β-silicon nitride, Zr substituting for Si (Zr_Si), charge 0, atom: N with 3 Si at 1.76 to 1.77 Å and 1 Zr at 2.83 Å, 2.8 Å from the defect by PBEsol ΔSCF on r2SCAN geometries (remark: such values missed their lab check) → N 1s BE shift referenced to the same crystallographic site in the pristine host 0.39 eV, N 1s BE shift referenced to the mean over N sites in the pristine host 0.48 eV
amorphous SiO2 with 4.1 OH per nm², N atom (bonded to 2 C and Hf, and to Si of the surface) of intact adsorbed Hf(NEtMe)4, coverage 0.69 per nm² by PBEsol ΔSCF on r2SCAN+rVV10 geometries (remark: not checked against measurements; one small patch, and a learned potential made the glass; the surface is metastable, as it has a lower form; at best metastable, as a reacted form is lower) → N 1s BE shift with respect to N attached to 2 C and one Hf in gas-phase tetrakis(ethylmethylamino)hafnium 1.62 eV
clean monoclinic HfO2(-111) surface, N atom (bonded to 2 C and Hf; one of 2 alike) of intact adsorbed Hf(NMe2)4, surface concentration Γ = 0.76 nm⁻² by r2SCAN ΔSCF on r2SCAN+rVV10 geometries (remark: not checked against measurements) → N 1s core-level shift with respect to N bound to 2 C and Hf in gas-phase Hf(NMe2)4 -0.59 eV, N 1s binding-energy shift excluding final-state relaxation (reference: N bonded to 2 C and Hf in the gas-phase Hf(NMe2)4 precursor) 0.35 eV, final-state contribution to the N 1s binding energy shift relative to N bonded to 2 C and Hf in gas-phase Hf(NMe2)4 -0.94 eV
SiO2 on Si3N4, N atom (bonded to 3 Si at 1.70 to 1.74 Å; 1.1 Å into the amorphous SiO2 from the interface) in a stack by PBEsol ΔSCF on HSE06 geometries (remark: atoms' shifts narrowly missed their lab check; one small model of the interface; includes this model's interface dipole) → N 1s binding energy shift relative to the average inside the amorphous Si3N4 0.25 eV, N 1s BE shift due to initial-state effects, relative to the average BE inside the a-Si3N4 layer -0.17 eV, ΔBE(N 1s) from final-state screening (vs. a-Si3N4 interior average) 0.42 eV
amorphous Al2O3 with 7.2 OH groups/nm², N atom (bonded to 2 C, and to Al of the surface) of intact adsorbed imidazole, surface concentration Γ = 0.90 nm⁻² by HSE06 ΔSCF on r2SCAN+rVV10 geometries (remark: not checked against measurements; one small patch, and a learned potential made the glass; the surface is metastable, as it has a lower form) → core-level N 1s binding-energy shift (relative to N bonded to 2 C in gaseous imidazole) 1.16 eV